NaGdO2 [#141], (001) facet, terminated by O over NaGd / r²SCAN / surface energy 0.79 J/m2
Na2S2O6·2H2O [#62], (011) facet, terminated by H over O / r²SCAN / surface energy 0.20 J/m2
MgWO4 [#13], (001) facet, terminated by O over O / r²SCAN / surface energy 0.63 J/m2
Bi2NiO6 [P42/mnm], (001) surface, ending in half a plane of NiO2 over BiO2 / r²SCAN / surface energy 1.21 J/m2
Al6(BO3)5F3 [#176], (0001) facet, terminated by BO3 over 3 Al / r²SCAN / surface energy 1.38 J/m2
BaRuO4F [#2], (001) facet, terminated by 2 O over Ru / r²SCAN / surface energy 0.26 J/m2
wolframite-type ScNbO4 [P2/c], (011) surface, ending in O over Sc / r²SCAN / surface energy 1.29 J/m2
FeIr2 [#63], (001) facet, terminated by FeIr2 over FeIr2 / r²SCAN / surface energy 2.13 J/m2
black dioptase (CuSiO3) [R-3], (10-11) surface, ending in Cu over 2 O / r²SCAN / surface energy 0.66 J/m2
ZrCoP [Pnma], (100) surface, ending in Zr over Co / r²SCAN / surface energy 2.69 J/m2
Mg4W2O9 [#15], (001) facet, terminated by Mg over 3 O / r²SCAN+U / surface energy 1.22 J/m2
AgTi3S6 [#163], (2-1-14) facet, terminated by 3 S over AgTi3 / r²SCAN / surface energy 0.35 J/m2